Simulation summary

According to PET-OMat-S (machine-learned potential), InLaS$_{3}$ (Pnma) has a B$_{0}$ of 62 GPa.

According to evGW@r2SCAN, ordered In$_{0.6}$Ga$_{0.4}$P$_{0.4}$Sb$_{0.6}$ (C2) (-1.6% equibiaxial strain in (010)) has a theoretical electronic band gap of 0.95 eV.

At the hybrid DFT (HSE06) level, NbRuTi$_{2}$ (P4/mmm) shows a density of states within about 0.2 eV of the Fermi energy of 0.679 states/eV per atom and a ⟨v$_{F}$⟩ of 4.561 10⁵ m/s.

At the MACE-MPA-0 (machine-learned potential) level, AsBaBiO$_{6}$ (P312) (remark: without LO-TO splitting) shows a highest Γ-point phonon frequency of 598 1/cm.

According to DFT (r2SCAN), AuCuPd$_{2}$V$_{6}$ (Amm2) (-1% uniaxial deformation along [001]) has a density of states within about 0.2 eV of the Fermi energy of 0.807 states/eV per atom, a ΔE vs. the undeformed cell of 0.264 meV atom⁻¹ and a uniaxial stress (+ tensile, − compressive) of -0.865 GPa.

At the hybrid DFT (HSE06) level, ordered MgS$_{0.5}$Se$_{0.5}$ (R-3m) (+1% biaxial strain parallel to (0001), zero out-of-plane strain) shows a theoretical electronic band gap of 2.89 eV.

According to HSE06+D3, BrH$_{3}$S (R3m) (+1.5% uniaxial deformation along [1-100]) has a lowest ω$_{opt}$(Γ) (< 0 if imaginary) of 106.1 1/cm.

According to MS2, Al$_{3}$CuNiY$_{3}$Zn (P-6) (remark: doubtful: it includes the strain energy of another functional's geometry) has an enthalpy of formation of -0.52 eV/atom.

According to DFT (PBEsol), MgHgSiGeP4 (I-4) has a polycrystalline shear wave velocity of 2.849 km/s and a Debye temperature (elastic) of 341.4 K.

According to DFT (PBEsol), BGa$_{2}$P$_{3}$ (P3m1) (under uniaxial strain of +2.4% in the [0001] direction, other dimensions fixed) has a ΔE vs. the undeformed cell of 6.779 meV atom⁻¹ and a uniaxial stress (+ tensile, − compressive) of 5.453 GPa.

At the DFT (r2SCAN) level, SnSi2Ge2 (Cm) shows a V/N of 23.8 A^3/atom.

At the DFT (r2SCAN) level, Ge$_{4}$SeSn$_{2}$Te$_{5}$ (P3m1) shows a mass density of 5.963 g/cc, a mean nearest-neighbour distance of 2.857 Å, a lattice parameter a of 4.239 Å and an average distance from the Ge site to its 6 nearest neighbors of 3.047 Å.

At the DFT (PBEsol) level, HfTaNi4Si4 (Cmmm) (at 15 GPa) shows a lowest ω$_{opt}$(Γ) (< 0 if imaginary) of 102.0 1/cm.

According to r2SCANh, AlLaO$_{3}$ (P6$_{3}$/mmc) has a theoretical minimum direct band gap of 4.870 eV. When AlLaO3 (perovskite, R-3c) is measured, the band gap is 5.6 eV.

At the DFT (PBEsol) level, F$_{6}$KTa (R-3m) shows an electron band mass of 6.09 m0.

According to DFT (r2SCAN), InO$_{4}$Ta (Cmmm) (+1% uniaxial deformation along [100]) has a first-shell Ta bond distance (max.) of 2.020 Å and a strain averaged over the two transverse directions of -0.163 %.

According to r2SCAN+SOC, LaRh$_{2}$Y (Pm) has a density of states within about 0.4 eV of the Fermi energy of 0.445 states/eV per atom and a mixing energy relative to LaRh and YRh in the Cmcm structure of 11.86 meV atom⁻¹.

At the DFT (r2SCAN) level, In$_{2}$MgS$_{3}$Se (P1) (+3.6% uniaxial deformation along [100]) shows a first-shell S bond distance (max.) of 2.490 Å and a strain averaged over the two transverse directions of -1.251 %.

According to DFT-LDA, CoFe$_{2}$NiPd$_{2}$ (P4mm) has a density of states within about 0.2 eV of the Fermi energy of 1.090 states/eV per atom, a spin polarization near the Fermi level of -71.78 % and a largest local magnetic moment (spin contribution) of 2.925 μB.

According to DFT (PBEsol), ordered Mg$_{0.25}$Cd$_{0.5}$Hg$_{0.25}$Se (P3m1) has a V/N of 27.8 A^3/atom.

According to DFT-LDA, CuLa$_{2}$Zn (Amm2) has a density of states within about 0.2 eV of the Fermi energy of 1.073 states/eV per atom and a ⟨v$_{F}$⟩ of 2.689 10⁵ m/s.

According to PET-OMat-S (machine-learned potential), CoGe2 (Cmce) (-0.75% biaxial strain in the (001) plane) has a V/N of 14.5 A^3/atom.

At the optB88-vdW level, GePd (R-3m) shows a density of states within about 0.2 eV of the Fermi energy of 0.418 states/eV per atom and a ⟨v$_{F}$⟩ of 8.766 10⁵ m/s.

At the DD-PBE0 level, Ag$_{2}$BiBr$_{2}$I$_{4}$Tl (P1) shows a theoretical minimum direct band gap of 3.300 eV.